DFT results

Q: What does r²SCAN give for tetragonal intermetallic HfTiPdAu [P4mm]?
A: The reflectivity at 450 nm is 50 %, the reflectivity at 550 nm is 49 %, the reflectivity at 633 nm is 54 % and the reflectivity at 650 nm is 54 %.